DFT results

* orthorhombic U<sub>2</sub>NiC<sub>3</sub>(001) slab in Pnma: DFT-r2SCAN vacuum work function 2.44 eV
* SrCo2Al9 in P6/mmm, (11-20) surface, no spin: DFT-r2SCAN vacuum work function 4.06 eV